Task: estimate the r2SCAN+rVV10 with HSE06 band edges result for Sr2TiO4(001) covered by K2O(111), fit 2.
Answer: valence band offset E_v(K2O) − E_v(Sr2TiO4) 1.16 eV and conduction band offset E_c(K2O) − E_c(Sr2TiO4) 0.838 eV

Q: What does r2SCAN+rVV10 with HSE06 band edges give for LuVO4(100) covered by V2O5(001)?
A: The valence band offset E_v(V2O5) − E_v(LuVO4) is -1.66 eV and the conduction band offset E_c(V2O5) − E_c(LuVO4) is -3.24 eV.

Q: What does r2SCAN+rVV10 with HSE06 band edges give for Fm-3m CaTe(100) on Fm-3m PbTe(100), fit 2?
A: The valence band offset E_v(CaTe) − E_v(PbTe) is -0.184 eV and the conduction band offset E_c(CaTe) − E_c(PbTe) is 1.46 eV.

Q: What does r2SCAN+rVV10 with HSE06 band edges give for Rb2CaH4(001) covered by PrOBr(001) (remark: 4f levels left out)?
A: The valence band offset E_v(PrOBr) − E_v(Rb2CaH4) is -2.66 eV and the conduction band offset E_c(PrOBr) − E_c(Rb2CaH4) is -1.70 eV.

Task: estimate the r2SCAN+rVV10 with HSE06 band edges result for LiI(100) covered by NaBr(100), fit 2.
Answer: valence band offset E_v(NaBr) − E_v(LiI) -1.13 eV and conduction band offset E_c(NaBr) − E_c(LiI) -0.759 eV

Q: What does r2SCAN+rVV10 with HSE06 band edges give for MgO(100) covered by hexagonal BN(0001)?
A: The valence band offset E_v(BN) − E_v(MgO) is -0.223 eV and the conduction band offset E_c(BN) − E_c(MgO) is -1.40 eV.

Q: What does r2SCAN+rVV10 with HSE06 band edges give for PbBr2(100) covered by BaTe(100)?
A: The valence band offset E_v(BaTe) − E_v(PbBr2) is 1.79 eV and the conduction band offset E_c(BaTe) − E_c(PbBr2) is 0.324 eV.

Q: What does r2SCAN+rVV10 with HSE06 band edges give for La2TiO5(100) covered by KMgF3(110), fit 3?
A: The valence band offset E_v(KMgF3) − E_v(La2TiO5) is -3.11 eV and the conduction band offset E_c(KMgF3) − E_c(La2TiO5) is 1.60 eV.